Computed values

A neutral Si-on-Sn antisite (next to 4 Ge) in SnGe4Si (Pm) (24-atom cell, from the pure elements) was studied in HSE (remark: doubtful: it includes the strain energy of another functional's geometry), where its defect formation enthalpy ΔHf equals -0.07 eV.
The (010) facet of orthorhombic Ba2Se3 (Cmc21, no. 36) (8.8 Å thick film) was studied in HSE, where its electron affinity (EA) equals 3.48 eV.
Within HSE, the (001) facet of orthorhombic YbPtGe (Pnma, no. 62) (11.2 Å thick film) is found to have a density of electronic states g(E) within roughly 0.2 eV on either side of the Fermi level of 0.450 states/eV per atom.
Within r²SCAN, As incorporated on the Pd sublattice (AsPd) in C11b Ti2Pd (1-in-9 replacement) is found to have a substitution energy of -0.38 eV.
Within GGA-PBEsol, the (100) facet of tetragonal CeCu2Si2 (I4/mmm, no. 139) (6.0 Å thick film) is found to have a density of electronic states g(E) within roughly 0.2 eV on either side of the Fermi level of 2.133 states/eV per atom.
A neutral vacant W site (VW) (6-fold site) in tetragonal W3B2 (P4/mbm, no. 127) (periodic cell with 30 atoms) was studied in GGA-PBEsol, where its density of electronic states g(E) within roughly 0.4 eV on either side of the Fermi level equals 0.418 states/eV per atom.
The (11-20) facet of trigonal CaMg2AsSb (P3m1, no. 156) (11.2 Å thick film) was studied in HSEsol, where its electron affinity (EA) equals 3.22 eV.
Within HSE, monoclinic CaAl2O4 (P21/m, no. 11) is found to have a computed widest gap in the density of states around EF of 6.907 eV and a computed highest occupied to lowest unoccupied eigenvalue gap of 6.907 eV.
A (100)-oriented slab of FeGe2 (≈9 Å thick, Ge → Sn substitution at the outermost Ge sites) was studied in PBEsol+DMFT, where its maximum PM-phase persistent d-shell moment equals 1.007 μB, its maximum equal-time d-shell moment equals 1.952 μB and its quasi-particle mass in units of the bare band mass equals 2.399.
Within GGA-PBEsol, Se incorporated on the N sublattice (SeN) (site 1 of 6) in trigonal HfZr4TiN6 (P3m1, no. 156) (1-in-18 replacement) is found to have a density of electronic states g(E) within roughly 0.4 eV on either side of the Fermi level of 0.345 states/eV per atom.
Within optPBE-vdW, Zn incorporated on the Cu sublattice (ZnCu) in cubic ScCu4In (F-43m, no. 216) (1-in-16 replacement) is found to have a density of electronic states g(E) within roughly 0.4 eV on either side of the Fermi level of 0.348 states/eV per atom.
Within r²SCAN, the (110) surface of W5Mo3 (P4/mmm) (8.9 Å film) is found to have a mean nearest-neighbor separation of 2.668 Å, a film thickness (nucleus to nucleus) of 6.617 Å and a min. internuclear distance of 2.655 Å.